A Pb-for-Zn substitution in wurtzite ZnO (charge +1, spin 1/2, about C3v symmetry, nucleus: Zn with 4 O at 1.95 to 2.01 Å, 3.31 Å from the atom with the most spin, mean of 3 alike) was studied in DD-PBE0 on HSE06 geometries (remark: the isotropic part lacks core polarization), where its isotropic hyperfine coupling constant of ⁶⁷Zn equals -2.62 MHz and its axial hyperfine parameter b(⁶⁷Zn) (where A∥ = a + 2b) equals 0.33 MHz.